1. Cu₃IrSc₄ in I4/mmm, no. 139, I4/mmm ordered phase, 42% dissimilar pairs: DFT-HSE06 (remark: doubtful: it includes the strain energy of another functional's geometry) energy relative to the P4/mmm order -12.17 meV/atom
2. ordered PbSe₀.₅Te₀.₅ in R-3m, no. 166: GFN1-xTB (tight binding) energy relative to the P4/mmm order -55.50 meV/atom
3. ordered In₀.₅Ga₀.₅Se in R-3m, no. 166: DFT-HSE06 (remark: doubtful: it includes the strain energy of another functional's geometry) energy relative to the P4/mmm order -35.04 meV/atom
4. Co₃FeTi₄ in I4/mmm, no. 139, I4/mmm ordered phase, 42% dissimilar pairs: EAM (force field) energy relative to the P4/mmm order -3.390 meV/atom
5. HfZr6In in Amm2: r2SCAN+SOC (remark: doubtful: it includes the strain energy of another functional's geometry) energy relative to the P4/mmm order 8.469 meV/atom
6. TaPd9Ga2 in I4/mmm, I4/mmm order with 56% unlike pairs: DFT-HSE06 (remark: doubtful: it includes the strain energy of another functional's geometry) energy relative to the P4/mmm order 5.411 meV/atom
7. Ir₄NbMg₃ in Cmmm, no. 65: DFT-HSE06 (remark: doubtful: it includes the strain energy of another functional's geometry) energy relative to the P4/mmm order 14.36 meV/atom
8. Au9AgIn2 in I4/mmm, I4/mmm order with 56% unlike pairs: vdW-DF2 (remark: doubtful: it includes the strain energy of another functional's geometry) energy relative to the P4/mmm order -1.280 meV/atom